First-principles data

Task: estimate the SevenNet-0 (machine-learned potential) result for bromine at the sulfur position (BrS) (next to 3 Mo) in trigonal MoS<sub>2</sub>Te<sub>2</sub>W (P3m1, #156) (1 in 8) (remark: doubtful: it includes the strain energy of another functional's geometry).
Answer: substitution energy 0.37 eV

Q: What does GGA-PBEsol give for S substituting for N (next to 2 Ge and 1 Si) in Ge3Si3N8 (P-6) (1 in 16)?
A: The substitution energy is 3.79 eV.